Simulation summary

Q: What does r2SCAN give for CaSn (1 0 0) [Cmcm] (remark: on (100), next to Ca)?
A: The r2SCAN NH₃* dissociation barrier is 0.78 eV, the transition-state (TS) energy for NH₃ splitting at the r2SCAN level is -0.14 eV and the dissociative chemisorption energy of NH₃ with fragments on neighbouring sites at the r²SCAN level is -2.64 eV.

Q: What does r2SCAN give for Sc₄Bi₂O (0 0 1) [I4/mmm] (remark: on (001), next to Sc)?
A: The r2SCAN NH₃* dissociation barrier is 1.52 eV, the ΔE‡_diss from NH₃(g) (r²SCAN) is 0.50 eV and the transition-state (TS) energy for NH₃ splitting at the r2SCAN level is 0.502 eV.

Task: estimate the r2SCAN result for NaCuZnGa₃ (0 1 0) [C2/m] (remark: on the NaGa side of (010), N next to Na, H to Ga and Na).
Answer: r2SCAN NH₃* dissociation barrier 1.31 eV, ΔE‡_diss from NH₃(g) (r²SCAN) 0.79 eV, dissociative chemisorption energy of NH₃ with fragments on neighbouring sites at the r²SCAN level 0.04 eV and transition-state (TS) energy for NH₃ splitting at the r2SCAN level 0.79 eV

Task: estimate the r2SCAN result for Zr₂Zn₃Al (1 1 1) [Pmm2] (remark: on the ZnAl side of (111), N next to Zr, H to Zn and Zr).
Answer: r2SCAN NH₃* dissociation barrier 0.93 eV and transition-state (TS) energy for NH₃ splitting at the r2SCAN level -0.345 eV

Q: What does r2SCAN give for the (0001) surface of Ti3VC2Sb2 [P3m1] (remark: on the first side of (0001), N next to Ti, H to Sb and Ti)?
A: The r2SCAN NH₃* dissociation barrier is 1.23 eV, the dissociative chemisorption energy of NH₃ with fragments on neighbouring sites at the r²SCAN level is -0.98 eV and the transition-state (TS) energy for NH₃ splitting at the r2SCAN level is -0.299 eV.

Q: What does r2SCAN give for Ta₃GeC (1 3 0) [Cmcm] (remark: on (130), next to Ta)?
A: The r2SCAN NH₃* dissociation barrier is 1.02 eV, the dissociative chemisorption energy of NH₃ with fragments on neighbouring sites at the r²SCAN level is -1.51 eV and the transition-state (TS) energy for NH₃ splitting at the r2SCAN level is -0.138 eV.

Task: estimate the r2SCAN result for TiCuSi (2 1 0) [Pnma] (remark: on (210), N next to Ti, H to Si and Ti).
Answer: r2SCAN NH₃* dissociation barrier 1.24 eV and transition-state (TS) energy for NH₃ splitting at the r2SCAN level -0.076 eV

Task: estimate the r2SCAN result for Ca₂LaAg₃ (0 1 0) [Cmmm] (remark: on (010), N next to Ca, H to Ag and Ca).
Answer: r2SCAN NH₃* dissociation barrier 0.99 eV, ΔE‡_diss from NH₃(g) (r²SCAN) 0.22 eV and transition-state (TS) energy for NH₃ splitting at the r2SCAN level 0.221 eV

Task: estimate the r2SCAN result for Cu3Au-type Mn₃Ge (1 1 1) (remark: on the first side of (111), next to Mn).
Answer: r2SCAN NH₃* dissociation barrier 0.99 eV, ΔE‡_diss from NH₃(g) (r²SCAN) 0.28 eV, dissociative chemisorption energy of NH₃ with fragments on neighbouring sites at the r²SCAN level -1.52 eV and transition-state (TS) energy for NH₃ splitting at the r2SCAN level 0.275 eV

Q: What does r2SCAN give for FeNiAs₄ (1 1 0) [P2/m] (remark: on (110), N next to Fe, H to As)?
A: The r2SCAN NH₃* dissociation barrier is 1.38 eV, the ΔE‡_diss from NH₃(g) (r²SCAN) is 0.60 eV, the dissociative chemisorption energy of NH₃ with fragments on neighbouring sites at the r²SCAN level is 0.41 eV and the transition-state (TS) energy for NH₃ splitting at the r2SCAN level is 0.604 eV.

Task: estimate the r2SCAN result for Mg₁₇Al₁₁Pb (1 1 0) [Cm] (remark: on the MgAl side of (110), next to Mg).
Answer: r2SCAN NH₃* dissociation barrier 1.30 eV, ΔE‡_diss from NH₃(g) (r²SCAN) 0.40 eV, dissociative chemisorption energy of NH₃ with fragments on neighbouring sites at the r²SCAN level -1.45 eV and transition-state (TS) energy for NH₃ splitting at the r2SCAN level 0.395 eV

Task: estimate the r2SCAN result for Sc₄As₃S (0 1 0) [Cmmm] (remark: on the Sc2AsS side of (010), N next to Sc, H to As).
Answer: r2SCAN NH₃* dissociation barrier 1.61 eV, ΔE‡_diss from NH₃(g) (r²SCAN) 0.64 eV and transition-state (TS) energy for NH₃ splitting at the r2SCAN level 0.64 eV